First-principles data

Compound	Theory	Result
Pnma PtSi(100) on I4mm Pb2ZrTiO6(110) [perovskite (100)]	r2SCAN+rVV10	shortest interatomic distance across the interface 1.67 Å; dipole potential step across the interface 1.90 eV
rock-salt CdO(100) with an α-Al(110) overlayer, fit 2	r2SCAN+rVV10	shortest interatomic distance across the interface 1.80 Å; dipole potential step across the interface 0.541 eV
cubic BAs(110) with a trigonal Ti<sub>2</sub>O(01-11) overlayer	r2SCAN+rVV10	shortest interatomic distance across the interface 2.23 Å; dipole potential step across the interface -1.31 eV
R32 Ni3S2(10-11) on P42/mnm ZnSb2O6(100)	r2SCAN+rVV10	shortest interatomic distance across the interface 1.59 Å; dipole potential step across the interface -1.73 eV
triclinic In<sub>4</sub>Sn<sub>3</sub>O<sub>12</sub>(001) with a hexagonal Ti<sub>2</sub>AlC(0001) overlayer	r2SCAN+rVV10	shortest interatomic distance across the interface 1.98 Å; dipole potential step across the interface -0.209 eV
cubic K<sub>2</sub>PdCl<sub>6</sub>(111) with a fcc Au(111) overlayer	r2SCAN+rVV10	shortest interatomic distance across the interface 2.64 Å; dipole potential step across the interface -0.613 eV
hexagonal GaN(11-20) with a cubic Ca(110) overlayer	r2SCAN+rVV10	shortest interatomic distance across the interface 2.22 Å; dipole potential step across the interface -1.48 eV
cubic C(111) with a hexagonal Co(0001) overlayer, fit 2	r2SCAN+rVV10	shortest interatomic distance across the interface 2.03 Å